DFT results

## m-Hf$_{0.5}$Zr$_{0.5}$O$_{2}$ ($\bar{1}$11) slab in vacuum (P21/c, 5 cation layers), Hf and Zr ordered in alternating planes, 2 × (O → NH) per face per 44 Å² surface cell
r2SCAN+rVV10 results
remark: not checked against measurements
interlayer separation Δz between cation planes 1 and 2 (plane 1 at the surface, two-face average): 3.119 angstrom
interlayer separation Δz between cation planes 2 and 3 (plane 1 at the surface, two-face average): 3.160 angstrom